{"compound": "Be2Cd2STe3", "space_group": "P-4m2", "method": "r²SCAN", "heat of formation [eV atom⁻¹]": -0.52}